First-principles data

formula & system & theory & remark & initial-state contribution to the Ga 1s binding energy shift from the average over Ga atoms in the defect-free film [eV] & initial-state Ga 1s core-level shift (CLS) from the same atom's binding energy in the pristine structure [eV] \\
\hline
amorphous InGaZnO4 & Ga atom (bonded to 4 O; 2.80 Å from the defect) at interstitial H (charge -1; as H on metal; nearest metals In at 2.1 Å, In at 2.1 Å, Zn at 2.7 Å, Ga at 2.7 Å and In at 2.7 Å) & r2SCAN & not checked against measurements; a learned potential made the glass; usually not the lowest form at this charge; without the cell's charged background, about 0.2 eV higher per unit of positive charge; with the core hole its sign may differ & 0.07 & -0.01 \\